DFT results

melt-quenched amorphous In$_{19}$Te$_{81}$ / r2SCAN+rVV10 / ΔE$_{form}$: -0.098 eV atom⁻¹
C11H5AuCl2F5N [P-1], 197Au Mössbauer spectrum / r2SCAN+rVV10 / nuclear quadrupole splitting of Au: -2.15 mm/s / V$_{zz}$(Au): -18.1 ×10²¹ V/m² / EFG asymmetry parameter η at the Au site: 0.88
tetragonal CePd2Ge2 [I4/mmm, tetragonal] / DFT (r2SCAN) / √⟨u²⟩ per Cartesian component for Ce at 298 K: 0.084 angstrom / √⟨u²⟩ per Cartesian component for Pd at 298 K: 0.109 angstrom / √⟨u²⟩ per Cartesian component for Ge at 298 K: 0.096 angstrom
AuNiV$_{6}$ [Pm-3, cubic] / DFT (r2SCAN) (remark: The state that began with all its spins parallel has moments of quite other sizes, and lies 15 meV per spin above this order in r2SCAN, which is far less than in the model. So its spins don't follow the model, and none of these values can be relied on) / Curie–Weiss θ: 46 K
IrFe$_{2}$Nb [P4/mmm, tetragonal] / DFT (r2SCAN) / EFG asymmetry parameter η at the Fe site: 0.19
CuMnFe4O8 [F-43m] / r2SCAN+U / Cu-3d N(E$_{F}$) per eV per Cu atom: 0.42 / Mn-3d N(E$_{F}$) per eV per Mn atom: 0.032 / Fe-3d N(E$_{F}$) per eV per Fe atom: 0.015 / O-2p N(E$_{F}$) per eV per O atom: 0.061
InIrMg [P4$_{2}$/mmc, tetragonal], 193Ir Mössbauer parameters / DFT (r2SCAN) / nuclear quadrupole splitting of Ir: -3.35 mm/s / V$_{zz}$(Ir): -21.7 ×10²¹ V/m² / EFG asymmetry parameter η at the Ir site: 0.00
fergusonite lanthanum niobate [C2/c, monoclinic], substitutional chromium impurity at the niobium site, growth conditions giving the lowest defect formation energy / r2SCAN with HSE06 band edges / charge-state +1 formation energy (E$_{F}$ at the VB maximum): -2.15 eV / charge-state 0 formation energy (E$_{F}$ at the VB maximum): 0.37 eV / charge-state -1 formation energy (E$_{F}$ at the VB maximum): 3.35 eV / charge-state -2 formation energy (E$_{F}$ at the VB maximum): 7.49 eV / charge-state -3 formation energy (E$_{F}$ at the VB maximum): 13.00 eV